Within PBEsol+U, YZn2 intermetallic (space group #74) is found to have a density of states within about 0.4 eV of the Fermi level of 0.689 states/eV per atom.